Computed values

Calculations on an α-In2Se3-type monolayer of AlInS3 (S-Al-S-In-S from the bottom) (the polar form is the one with its fourfold metal below, uniform polarization reversal at fixed lattice, starting with the fourfold metal below and sixfold above, s is the path length over all atoms) with r2SCAN+rVV10 (remark: not checked against measurements) yield an electrostatic potential difference Δφ at reaction coordinate s = 0.34 Å, vacuum above minus below of -1.96 V, an electrostatic potential difference Δφ at reaction coordinate s = 0.68 Å, vacuum above minus below of -1.84 V, an electrostatic potential difference Δφ at reaction coordinate s = 1.13 Å, vacuum above minus below of -1.57 V, an electrostatic potential difference Δφ at reaction coordinate s = 1.48 Å, vacuum above minus below of -1.30 V, an electrostatic potential difference Δφ at reaction coordinate s = 1.85 Å, vacuum above minus below of -0.90 V and an electrostatic potential difference Δφ at reaction coordinate s = 2.25 Å, vacuum above minus below of -0.33 V.